Calculated properties

Crystal & Symmetry & Theory & Result \\
\hline
trigonal NiZnSb$_2$ & P$\bar{3}$m1, No. 164 & r2SCAN meta-GGA & calculated density 7.76 g/cm³; energy relative to competing phases 67 meV atom⁻¹; cohesive energy per atom 2.93 eV/atom; N(E$_F$) 0.38 per eV per atom \\
tetragonal SrHfO3 & I4/mcm & r2SCAN+U & total magnetic moment per atom 0.00 μB per atom \\